Simulation summary

At the the RPA on a second structure type (on r²SCAN's orbitals) level, hydrophilite (CaCl2) shows a relative energy of the rutile form by the RPA of 1 meV per atom and an absolute RPA energy difference from the rutile form of 1 meV per atom.